First-principles data

1. Nb$_{2}$Se$_{3}$ (space group P2$_{1}$/m, No. 11): r2SCAN+rVV10 number of electrons in occupied 4d states per Nb atom 4.2, normalized first moment of the occupied Nb 4d projected density of states about E$_{F}$ -2.75 eV, number of electrons in occupied 4p states per Se atom 4.3, normalized first moment of the occupied Se 4p projected density of states about E$_{F}$ -3.60 eV
2. CaVTeO$_{6}$ (space group P$\bar{3}$1c, No. 163): DFT (r2SCAN) number of electrons in occupied 3d states per V atom 2.9, occupied V 3d band center relative to the valence band maximum -3.65 eV, number of electrons in occupied 5s states per Te atom 0.7, occupied Te 5s band center relative to the valence band maximum -10.63 eV, number of electrons in occupied 5p states per Te atom 1.2, occupied Te 5p band center relative to the valence band maximum -6.87 eV
3. Mn$_{4}$SnS$_{8}$ (space group R$\bar{3}$m, No. 166): DFT (r2SCAN) number of electrons in occupied 3d states per Mn atom 5.2, normalized first moment of the occupied Mn 3d projected density of states about E$_{F}$ -3.83 eV, number of electrons in occupied 5s states per Sn atom 1.6, normalized first moment of the occupied Sn 5s projected density of states about E$_{F}$ -6.39 eV, number of electrons in occupied 5p states per Sn atom 1.7, number of electrons in occupied 3p states per S atom 4.7
4. K$_{2}$AuInI$_{6}$ (space group R3, No. 146): r2SCAN+rVV10 number of electrons in occupied 3p states per K atom 6.0, occupied K 3p band center relative to the valence band maximum -13.18 eV, number of electrons in occupied 5d states per Au atom 9.8, occupied Au 5d band center relative to the valence band maximum -2.55 eV, number of electrons in occupied 5s states per In atom 1.1, occupied In 5s band center relative to the valence band maximum -5.69 eV
5. C$_{12}$H$_{20}$AuF$_{6}$N$_{4}$Sb (space group P$\bar{1}$, No. 2): r2SCAN+rVV10 number of electrons in occupied 2p states per F atom 5.6, occupied F 2p band center relative to the valence band maximum -4.57 eV
6. Ti$_{2}$NbAs$_{2}$ (space group P4/mbm, No. 127): DFT (r2SCAN) number of electrons in occupied 4p states per As atom 3.7, normalized first moment of the occupied As 4p projected density of states about E$_{F}$ -4.54 eV
7. LiIn$_{2}$GeBr$_{5}$ (space group Cmc2$_{1}$, No. 36): r2SCAN+rVV10 number of electrons in occupied 4p states per Br atom 5.4, occupied Br 4p band center relative to the valence band maximum -2.79 eV
8. Fr$_{2}$Rb$_{3}$AtO$_{6}$ (space group C2/m, No. 12): DFT (r2SCAN) number of electrons in occupied 4p states per Rb atom 6.0, occupied Rb 4p band center relative to the valence band maximum -9.84 eV, number of electrons in occupied 6p states per At atom 1.6, occupied At 6p band center relative to the valence band maximum -4.58 eV, number of electrons in occupied 2p states per O atom 5.1, occupied O 2p band center relative to the valence band maximum -1.22 eV
9. Ca2LaBiN (space group P4/mmm): r2SCAN+rVV10 number of electrons in occupied 5d states per La atom 2.2, normalized first moment of the occupied La 5d projected density of states about E$_{F}$ -2.91 eV, number of electrons in occupied 4f states per La atom 0.2, normalized first moment of the occupied La 4f projected density of states about E$_{F}$ -2.64 eV, number of electrons in occupied 6s states per Bi atom 1.7, normalized first moment of the occupied Bi 6s projected density of states about E$_{F}$ -11.72 eV
10. AsPO$_{5}$ (space group C2/c, No. 15): DFT (r2SCAN) number of electrons in occupied 2p states per O atom 4.9, occupied O 2p band center relative to the valence band maximum -2.89 eV
11. ScAlIrO$_{6}$ (space group P$\bar{3}$1c, No. 163): DFT (r2SCAN) number of electrons in occupied 2p states per O atom 4.9, occupied O 2p band center relative to the valence band maximum -3.26 eV
12. La6Pt3Ag (space group P21/m): DFT (r2SCAN) number of electrons in occupied 5d states per La atom 2.1, normalized first moment of the occupied La 5d projected density of states about E$_{F}$ -2.12 eV, number of electrons in occupied 4f states per La atom 0.2, normalized first moment of the occupied La 4f projected density of states about E$_{F}$ -2.45 eV, number of electrons in occupied 5d states per Pt atom 8.8, normalized first moment of the occupied Pt 5d projected density of states about E$_{F}$ -3.93 eV
13. ScTi2ZnC (space group P4/mmm): DFT (r2SCAN) number of electrons in occupied 2p states per C atom 3.5, normalized first moment of the occupied C 2p projected density of states about E$_{F}$ -3.27 eV
14. YRh$_{3}$H$_{6}$ (space group R32, No. 155): DFT (r2SCAN) number of electrons in occupied 4d states per Y atom 1.9, normalized first moment of the occupied Y 4d projected density of states about E$_{F}$ -3.87 eV, number of electrons in occupied 4d states per Rh atom 8.4, normalized first moment of the occupied Rh 4d projected density of states about E$_{F}$ -2.40 eV, number of electrons in occupied 1s states per H atom 1.1, normalized first moment of the occupied H 1s projected density of states about E$_{F}$ -6.75 eV
15. Ta$_{2}$V$_{4}$Au$_{3}$C$_{3}$ (space group C2/c, No. 15): DFT (r2SCAN) number of electrons in occupied 5d states per Ta atom 3.9, normalized first moment of the occupied Ta 5d projected density of states about E$_{F}$ -3.53 eV, number of electrons in occupied 3d states per V atom 3.9, normalized first moment of the occupied V 3d projected density of states about E$_{F}$ -2.46 eV, number of electrons in occupied 5d states per Au atom 9.6, normalized first moment of the occupied Au 5d projected density of states about E$_{F}$ -4.98 eV
16. RbYb(SO$_{4}$)$_{2}$ (space group P2/c, No. 13): DFT (r2SCAN) number of electrons in occupied 3p states per S atom 1.2, occupied S 3p band center relative to the valence band maximum -6.13 eV, number of electrons in occupied 2p states per O atom 4.9, occupied O 2p band center relative to the valence band maximum -2.82 eV
17. SrCa$_{6}$Sn$_{3}$N$_{2}$ (space group Cmmm, No. 65): DFT (r2SCAN) number of electrons in occupied 5s states per Sn atom 1.7, normalized first moment of the occupied Sn 5s projected density of states about E$_{F}$ -7.18 eV, number of electrons in occupied 5p states per Sn atom 3.9, normalized first moment of the occupied Sn 5p projected density of states about E$_{F}$ -1.84 eV, number of electrons in occupied 2p states per N atom 4.9, normalized first moment of the occupied N 2p projected density of states about E$_{F}$ -2.13 eV
18. Cs$_{3}$Y$_{2}$NpTe$_{6}$ (space group C2/m, No. 12): r2SCAN+rVV10 number of electrons in occupied 5s states per Te atom 1.7, occupied Te 5s band center relative to the valence band maximum -10.54 eV, number of electrons in occupied 5p states per Te atom 4.8, occupied Te 5p band center relative to the valence band maximum -2.01 eV
19. TiRh$_{3}$Ga$_{2}$ (space group P4/mmm, No. 123): DFT (r2SCAN) number of electrons in occupied 3d states per Ti atom 2.7, normalized first moment of the occupied Ti 3d projected density of states about E$_{F}$ -2.49 eV, number of electrons in occupied 4d states per Rh atom 8.4, normalized first moment of the occupied Rh 4d projected density of states about E$_{F}$ -3.07 eV, number of electrons in occupied 4s states per Ga atom 1.0, normalized first moment of the occupied Ga 4s projected density of states about E$_{F}$ -7.95 eV
20. C$_{14}$H$_{12}$O$_{2}$S$_{2}$ (space group P$\bar{1}$, No. 2): r2SCAN+rVV10 number of electrons in occupied 3p states per S atom 2.7, occupied S 3p band center relative to the valence band maximum -4.67 eV
21. KCdPdCl$_{6}$ (space group C2, No. 5): r2SCAN+rVV10 number of electrons in occupied 3p states per Cl atom 5.5, occupied Cl 3p band center relative to the valence band maximum -2.41 eV
22. palmierite-type Ba$_{3}$Nb$_{2}$O$_{8}$: DFT (r2SCAN) number of electrons in occupied 5p states per Ba atom 6.0, occupied Ba 5p band center relative to the valence band maximum -10.04 eV, number of electrons in occupied 4d states per Nb atom 2.8, occupied Nb 4d band center relative to the valence band maximum -2.40 eV, number of electrons in occupied 2p states per O atom 5.0, occupied O 2p band center relative to the valence band maximum -1.27 eV
23. Na$_{2}$CePa$_{2}$Se$_{6}$ (space group C2/m, No. 12): r2SCAN+rVV10 number of electrons in occupied 5d states per Ce atom 1.7, number of electrons in occupied 4f states per Ce atom 1.2, normalized first moment of the occupied Ce 4f projected density of states about E$_{F}$ -0.77 eV, number of electrons in occupied 6d states per Pa atom 2.4, number of electrons in occupied 5f states per Pa atom 1.9, normalized first moment of the occupied Pa 5f projected density of states about E$_{F}$ -1.18 eV
24. Ti$_{2}$AlN (space group R$\bar{3}$m, No. 166): DFT (r2SCAN) number of electrons in occupied 3d states per Ti atom 2.7, normalized first moment of the occupied Ti 3d projected density of states about E$_{F}$ -2.56 eV, number of electrons in occupied 3p states per Al atom 2.4, normalized first moment of the occupied Al 3p projected density of states about E$_{F}$ -3.16 eV, number of electrons in occupied 2p states per N atom 4.1, normalized first moment of the occupied N 2p projected density of states about E$_{F}$ -5.60 eV
25. V$_{3}$NiIr$_{2}$Ga$_{2}$Al (space group Amm2, No. 38): DFT (r2SCAN) number of electrons in occupied 4s states per Ga atom 1.1, normalized first moment of the occupied Ga 4s projected density of states about E$_{F}$ -7.59 eV, number of electrons in occupied 4p states per Ga atom 2.5, normalized first moment of the occupied Ga 4p projected density of states about E$_{F}$ -3.96 eV, number of electrons in occupied 3p states per Al atom 2.4, normalized first moment of the occupied Al 3p projected density of states about E$_{F}$ -3.89 eV
26. Ba2MnSbO6 (space group I4/mmm): r2SCAN+U number of electrons in occupied 5p states per Sb atom 1.1, occupied Sb 5p band center relative to the valence band maximum -5.22 eV, number of electrons in occupied 2p states per O atom 5.2, occupied O 2p band center relative to the valence band maximum -2.56 eV
27. Bi$_{2}$Sn$_{3}$Te$_{6}$ (space group R3m, No. 160): r2SCAN+rVV10 number of electrons in occupied 5s states per Te atom 1.8, normalized first moment of the occupied Te 5s projected density of states about E$_{F}$ -11.66 eV, number of electrons in occupied 5p states per Te atom 4.3, normalized first moment of the occupied Te 5p projected density of states about E$_{F}$ -3.21 eV
28. CuAuSe$_{4}$ (space group P2$_{1}$/m, No. 11): DFT (r2SCAN) number of electrons in occupied 3d states per Cu atom 9.7, occupied Cu 3d band center relative to the valence band maximum -2.26 eV, number of electrons in occupied 5d states per Au atom 9.3, occupied Au 5d band center relative to the valence band maximum -4.85 eV, number of electrons in occupied 4p states per Se atom 4.3, occupied Se 4p band center relative to the valence band maximum -3.68 eV
29. Sc$_{2}$CoIr$_{3}$Si$_{4}$ (space group P$\bar{4}$m2, No. 115): DFT (r2SCAN) number of electrons in occupied 3p states per Si atom 2.9, normalized first moment of the occupied Si 3p projected density of states about E$_{F}$ -4.37 eV
30. La2PS (space group Pmmn): r2SCAN+rVV10 number of electrons in occupied 5d states per La atom 2.0, number of electrons in occupied 4f states per La atom 0.2, normalized first moment of the occupied La 4f projected density of states about E$_{F}$ -2.48 eV, number of electrons in occupied 3p states per P atom 3.8, normalized first moment of the occupied P 3p projected density of states about E$_{F}$ -2.59 eV, number of electrons in occupied 3p states per S atom 4.6
31. La$_{2}$TiPt$_{4}$Ge$_{3}$ (space group P$\bar{4}$m2, No. 115): DFT (r2SCAN) number of electrons in occupied 5d states per La atom 2.2, normalized first moment of the occupied La 5d projected density of states about E$_{F}$ -2.62 eV, number of electrons in occupied 4f states per La atom 0.2, normalized first moment of the occupied La 4f projected density of states about E$_{F}$ -2.15 eV, number of electrons in occupied 3d states per Ti atom 2.8, normalized first moment of the occupied Ti 3d projected density of states about E$_{F}$ -2.09 eV
32. Ti$_{3}$NbGa$_{2}$N$_{2}$ (space group P3m1, No. 156): DFT (r2SCAN) number of electrons in occupied 4p states per Ga atom 2.2, normalized first moment of the occupied Ga 4p projected density of states about E$_{F}$ -3.15 eV, number of electrons in occupied 2p states per N atom 4.1, normalized first moment of the occupied N 2p projected density of states about E$_{F}$ -5.92 eV